Calculated properties

bimolecular surface reaction of RuOF<sub>4</sub> and BH<sub>2</sub> adsorbates to RuOF<sub>3</sub> and BH<sub>2</sub>F adsorbates on the (0001) face of ruthenium by harmonic transition-state theory on RPBE//rev-vdW-DF2 -> log10 of the forward rate constant in s⁻¹ (200 °C, per site at unit coverages) 7.4, log10 of the forward rate constant in s⁻¹ (300 °C, per site at unit coverages) 8.4, log10 of the forward rate constant in s⁻¹ (400 °C, per site at unit coverages) 9.2
reaction Rh(EtCp)(CO)2* → Rh(CO)2* + (EtCp)* on Rh(111) by harmonic transition-state theory on RPBE//rev-vdW-DF2 (remark: it probably has a faster way to split; DFT didn't follow the whole path) -> log10 of the forward rate constant in s⁻¹ (200 °C) 4.6, log10 of the forward rate constant in s⁻¹ (300 °C) 6.0, log10 of the forward rate constant in s⁻¹ (400 °C) 7.0, log10 of the backward rate constant in s⁻¹ (300 °C, per site at unit coverages) 5.8, log10 of the reaction probability per collision from the gas (300 °C) -1.3
the reaction Al(N(CH3)2)(CH3)* → Al(N(CH3)2)* + CH3* on Mo(110) by harmonic transition-state theory on RPBE//rev-vdW-DF2 -> log10 of the forward rate constant in s⁻¹ (200 °C) 2.3, log10 of the forward rate constant in s⁻¹ (300 °C) 3.8, log10 of the forward rate constant in s⁻¹ (400 °C) 4.8, log10 of the backward rate constant in s⁻¹ (300 °C, per site at unit coverages) 6.1
CCHCCHCO(a) → CHCCHC(a) + CO(a) on the iridium (111) surface by harmonic transition-state theory on r2SCAN+rVV10//rev-vdW-DF2 (remark: the same calculation in rev-vdW-DF2 missed its lab check on barriers) -> log10 of the forward rate constant in s⁻¹ (200 °C) 6.1, log10 of the forward rate constant in s⁻¹ (300 °C) 7.4, log10 of the forward rate constant in s⁻¹ (400 °C) 8.4, log10 of the backward rate constant in s⁻¹ (300 °C, per site at unit coverages) -0.9
the reaction CH3CH(CH)NC(CH3)NCH(CH2)CH3* → CH3CH(CH)NC(CH3)NCH(CH)CH3* + H* on Co(0001) by harmonic transition-state theory on RPBE//rev-vdW-DF2 -> log10 of the forward rate constant in s⁻¹ (200 °C) 9.4, log10 of the forward rate constant in s⁻¹ (300 °C) 10.1, log10 of the forward rate constant in s⁻¹ (400 °C) 10.6, log10 of the backward rate constant in s⁻¹ (300 °C, per site at unit coverages) 7.6
elementary step CCHCHCCHC* + * → CCHCHC* + CHC* on Si-terminated TiSi<sub>2</sub>(111) in the C54 phase by harmonic transition-state theory on RPBE//rev-vdW-DF2 (remark: the surface itself rearranges) -> log10 of the forward rate constant in s⁻¹ (200 °C) -5.7, log10 of the forward rate constant in s⁻¹ (300 °C) -2.3, log10 of the forward rate constant in s⁻¹ (400 °C) 0.1, log10 of the backward rate constant in s⁻¹ (300 °C, per site at unit coverages) 3.2
CH<sub>2</sub>C(O)CHO(a) → CH<sub>2</sub>C(O)CO(a) + H(a) on the Cu(111) facet by harmonic transition-state theory on rev-vdW-DF2 (remark: this method missed its lab check on barriers) -> log10 of the forward rate constant in s⁻¹ (200 °C) 5.0, log10 of the forward rate constant in s⁻¹ (300 °C) 6.4, log10 of the forward rate constant in s⁻¹ (400 °C) 7.4, log10 of the backward rate constant in s⁻¹ (300 °C, per site at unit coverages) 9.7
reaction Al(N(CH3)2)2* + TiCpCl3* → Al(N(CH3)2)2Cl* + TiCpCl2* on Al-terminated γ-TiAl(110) by harmonic transition-state theory on rev-vdW-DF2 (remark: this method missed its lab check on barriers; close to its periodic image, so may depend on the cell's size; a lower minimum lies just before the saddle) -> log10 of the forward rate constant in s⁻¹ (200 °C, per site at unit coverages) 13.0, log10 of the forward rate constant in s⁻¹ (300 °C, per site at unit coverages) 13.1, log10 of the forward rate constant in s⁻¹ (400 °C, per site at unit coverages) 13.1
TaNBr<sub>4</sub>(ads) → TaNBr<sub>3</sub>(ads) + Br(ads) on ε-TaN(10-11) (N termination) by harmonic transition-state theory on rev-vdW-DF2 (remark: this method missed its lab check on barriers) -> log10 of the forward rate constant in s⁻¹ (200 °C) 10.5, log10 of the forward rate constant in s⁻¹ (300 °C) 10.8, log10 of the forward rate constant in s⁻¹ (400 °C) 11.0, log10 of the backward rate constant in s⁻¹ (300 °C, per site at unit coverages) -1.0
Ir(CH<sub>2</sub>CHCH<sub>2</sub>)* → Ir(CH<sub>2</sub>CHCH)* + H* on Al/Ir-terminated IrAl(110) by harmonic transition-state theory on rev-vdW-DF2 (remark: this method missed its lab check on barriers) -> log10 of the forward rate constant in s⁻¹ (200 °C) 6.0, log10 of the forward rate constant in s⁻¹ (300 °C) 7.1, log10 of the forward rate constant in s⁻¹ (400 °C) 7.9, log10 of the backward rate constant in s⁻¹ (300 °C, per site at unit coverages) 5.2
step MoCl<sub>5</sub>* + H* → MoCl<sub>4</sub>* + HCl* on the Si-terminated (112) facet of the tetragonal phase of MoSi<sub>2</sub> by harmonic transition-state theory on optB88-vdW//rev-vdW-DF2 (remark: the same calculation in rev-vdW-DF2 missed its lab check on barriers; only an estimate, as no saddle converged) -> log10 of the forward rate constant in s⁻¹ (200 °C, per site at unit coverages) -5.5, log10 of the forward rate constant in s⁻¹ (300 °C, per site at unit coverages) -2.0, log10 of the forward rate constant in s⁻¹ (400 °C, per site at unit coverages) 0.4, log10 of the backward rate constant in s⁻¹ (300 °C, per site at unit coverages) 6.1
dissociation of adsorbed CH<sub>3</sub>NCNCH<sub>3</sub> into CH<sub>3</sub>NCNCH<sub>2</sub>* and H* on Si-terminated CoSi<sub>2</sub>(111) by harmonic transition-state theory on rev-vdW-DF2 (remark: this method missed its lab check on barriers) -> log10 of the forward rate constant in s⁻¹ (200 °C) -2.2, log10 of the forward rate constant in s⁻¹ (300 °C) 0.5, log10 of the forward rate constant in s⁻¹ (400 °C) 2.3, log10 of the backward rate constant in s⁻¹ (300 °C, per site at unit coverages) 7.1, log10 of the reaction probability per collision from the gas (300 °C) 0.0